Calculated properties

gaseous pyrazole⁺, doublet, cation of: pyrazole | ωB97X-D3(BJ) | Hirshfeld atomic spin population of the N with no bonded H neighbors 0.25 | Hirshfeld spin population on the NH group 0.09